Computed values

compound, case, theory, "distance from the Br atom to its nearest neighbour, In (charge +2) [Å]", displacement of the Br atom from the lattice site (charge +2) [Å]
zincblende InAs, Br atom occupying an As lattice site, HSE06 hybrid DFT, 2.91, 0.05